the gas-phase protolysis CoCp2 + HCl → CoCpCl + CpH; transition-state theory with Eckart tunneling on PBE0-D3(BJ)//ωB97X-D3(BJ) (remark: the same calculation in ωB97M-V missed its lab check on rates; a lower saddle may exist; needs a change of spin, so may be far slower; a path in another spin may be far faster); log10 of the rate constant in cm³ molecule⁻¹ s⁻¹ (100 °C, doublet path, high-pressure limit): -26.7; log10 of the rate constant in cm³ molecule⁻¹ s⁻¹ (200 °C, doublet path, high-pressure limit): -23.8; log10 of the rate constant in cm³ molecule⁻¹ s⁻¹ (300 °C, doublet path, high-pressure limit): -21.9; log10 of the rate constant in cm³ molecule⁻¹ s⁻¹ (400 °C, doublet path, high-pressure limit): -20.6
amorphous SiO₂ surface with 4.1 OH nm⁻², etch step (*O)2SiF(OH) + HF(g) + HF(g) → (*O)2SiF2 + HF(g) + H2O(g) (HF replacing OH, with a second HF as the proton's relay), site with one Si atom initially bonded to one F (1.59 Å) and three O (1.59, 1.61, 1.63 Å), 1.45 nm² surface cell; transition-state theory on ωB97M-V//r²SCAN+rVV10 with a CCSD(T) cluster correction (remark: r2SCAN+rVV10 missed its lab check on barriers; one patch of a glass that a learned potential made; one site of one small amorphous model; the products lie above the transition state; the reference surface relaxed to a lower form; the surface is metastable, as it has a lower form); log10 of the rate constant of crossing the barrier in s⁻¹ (from the adsorbed state, 25 °C): -1.1; log10 of the rate constant of crossing the barrier in s⁻¹ (from the adsorbed state, 250 °C): 4.4; log10 of the rate constant of crossing the barrier in s⁻¹ (from the adsorbed state, 600 °C): 7.2
Ru(0001) slab with an ordered (2×2) overlayer of O adatoms in threefold hcp positions (¼ monolayer), surface Ru atom (bonded to H and 9 Ru, and to Al of the adsorbate; 1.2 Å below the adsorbate-free surface's top heavy atom) beside intact adsorbed AlHMe2, adsorbate coverage of 0.99 per nm²; r²SCAN on r²SCAN+rVV10 geometries (remark: partly dissociated, with a bond stretched by over 18%; at best metastable, as a reacted form is lower); Bader charge of Ru (ground state): -0.02 e; Bader charge of Ru (with the core hole, counting its charge): -0.33 e
vacant O site near the boundary between non-crystalline HfO₂ and non-crystalline InGaZn₄O₇, 6.7 Å from interface 1 in a-InGaZn₄O₇, coordinated by 2 Ga and 1 Zn; HSE06 (remark: one site in one model; one charge is only metastable; the glass itself may hold the carrier; not converged with the cell's size; a lower structure may be missing; this method missed its lab check); transition level above valence band of amorphous InGaZn4O7 (+2/0): 2.95 eV; transition level below conduction band of amorphous InGaZn4O7 (+2/0): -0.48 eV; transition level above valence band of amorphous HfO2 (+2/0): 2.64 eV; transition level below conduction band of amorphous HfO2 (+2/0): 2.91 eV
monoclinic CoSb₂, r²SCAN geometry, b < a < c setting; LAK (remark: its Fermi surface is small, so slight doping could change this greatly); mean Fermi velocity: 3.08 ×10⁵ m/s
monoclinic HfO₂ in P2₁/c, N_O-N_O complex, S = 1/2 center of charge -1 and roughly Ci (inversion) symmetry, on one O site coordinated by 4 Hf at 2.20 Å on average and another by 4 Hf at 2.20 Å on average; r²SCAN on HSE06 geometries (remark: this charge is never the stable one); net spin on all the Hf atoms: 0.05 electrons; net spin on all the N atoms: 0.83 electrons; net spin on all the O atoms: 0.13 electrons
low-density amorphous InGaZnO₄ (5.24 g/cm³), O atom (bonded to 1 In, 1 Ga and 2 Zn at 1.88 to 2.16 Å), defect-free quenched configuration #7; LAK on r²SCAN geometries (remark: such values missed their lab check; a learned potential made the glass); quadrupole coupling C_Q of ¹⁷O: 2.17 MHz
In-Ga-Zn oxide (amorphous, 3:1:2 metal atomic ratio), In atom (with a share of the trapped electrons; neighbours O at 2.10, 2.12, 2.29 and 2.55 Å; nearest metal In at 2.84 Å; 2.72 Å from the defect) at interstitial H (charge -1; as a hydroxyl; nearest metals Ga at 2.4 Å, In at 2.6 Å, Zn at 2.7 Å, In at 2.7 Å and In at 2.9 Å); r2SCAN (remark: a learned potential made the glass; metals trap two of the electrons, and in HSE06 such forms are almost never as stable as charge +1; includes a lasting rearrangement of the glass); gain of s electrons in the atom's sphere (relative to the same atom without the defect): 0.14
gaseous PCl4⁺, singlet, cation of: phosphorus tetrachloride; ωB97X-D3(BJ); P-Cl distance (center to ligand): 1.938 Å; Cl-P-Cl angle: 109 degrees
TiBr₄* on TiSi₂(131) (C54 phase, Si/Ti termination, cell with a < b < c); optB88-vdW//rev-vdW-DF2 (remark: the same calculation in rev-vdW-DF2 missed its lab check; some starts fell apart, so it may be short-lived); adsorption energy (negative if bound): -3.51 eV; formation energy (against Ti(s), HBr(g) and H2(g)): -8.67 eV
Si(100)-(2×1) with OH-Si-Si-H dimers, all oriented the same way along the row, reaction O-H* + GaMe3 → O-GaMe2* + CH4 (first ligand exchange), 1.18 nm² simulation cell; r²SCAN+rVV10 (remark: this method missed its lab check on barriers); activation barrier (from the adsorbed state): 0.87 eV; transition-state energy (relative to the separated reactants): -0.03 eV; reverse barrier (from the adsorbed products): 1.53 eV
the gas-phase dissociative ionization e⁻ + Ir(NMe2) → Ir⁺ + NMe2 + 2 e⁻; CCSD(T)//ωB97X-D3(BJ) (remark: not checked against measurements; a large triples correction; a ground state's spin is unsure); thermochemical threshold energy at 0 K: 11.56 eV